SnCsH (space group No. 11) / DFT-HSE06 / calculated E$_{g}$ 1.01 eV
Hf$_{2}$Al$_{2}$BaO$_{8}$ (space group No. 147), in the BaAl$_{2}$Ti$_{2}$O$_{8}$ lattice / DFT-HSE06 / calculated E$_{g}$ 5.86 eV
TiTa$_{2}$Sr$_{3}$O$_{9}$ (space group No. 164), ε_[11$\bar{2}$0] = -2.4%, uniaxial / PBEsol+D3(BJ)-ATM / calculated E$_{g}$ 0.00 eV
Pb$_{6}$S$_{5}$Se (space group No. 12), ε_[100] = -1.6%, uniaxial / DFT-PBEsol / calculated E$_{g}$ 0.00 eV
ZrTe5 (space group Cmcm) / MVS / calculated E$_{g}$ 0.00 eV [measured: band gap 0.01 eV (single crystal, approximate, chemical vapour transport grown, resistivity peak at 145 K)]
SbSeO (space group No. 139), in the BiSeO lattice / DFT-PBEsol / calculated E$_{g}$ 0.00 eV
PtSn$_{2}$HfS$_{8}$ (space group No. 12) / DFT-PBEsol / calculated E$_{g}$ 0.68 eV
MgNb2S4 (space group Imm2), at 4 GPa / B3PW91 / calculated E$_{g}$ 1.10 eV
Ti3RuCoCu (space group I4/mmm) / TASK / calculated E$_{g}$ 0.00 eV
Ga3PAs2 (space group C2/c) / HISS / calculated E$_{g}$ 0.00 eV
MnRuIr4 (space group P2/m) / TASK / calculated E$_{g}$ 0.00 eV
Pd$_{2}$B (space group No. 140), in the Co$_{2}$B lattice / DFT-HSE06 / calculated E$_{g}$ 0.00 eV